Computed values

Task: estimate the r²SCAN+rVV10 result for the reaction [C4H9S]* + InMe3 → Me* + [C4H9S]InMe2 (InMe3 = trimethylindium) at a full inhibitor layer of butanethiol (bound by BuSH → C4H9S* + ½ H2; 5.6 per nm²) on clean (100)-oriented TiN surface (in-plane cell area 1.78 nm²) (remark: not checked against measurements; in the adsorbed product the ligand only bridges to the surface; other bonds change too; the reference layer relaxed to a lower form).
Answer: reaction energy with the products still adsorbed, referenced to the separated reactants 1.11 eV

Task: estimate the r²SCAN+rVV10 result for the reaction MoCl5 → MoCl4* + Cl* at a full inhibitor layer of aniline (bound by aniline → C6H6N* + ½ H2; 3.3 per nm²), less one molecule per cell, on pristine Ru(10-10) (in-plane cell area 0.92 nm²) (remark: not checked against measurements; its electronic state is in doubt; r2SCAN+rVV10's magnetism here may be an artefact; the inhibitors move aside, over an unknown barrier).
Answer: reaction energy with the products still adsorbed, referenced to the separated reactants -3.12 eV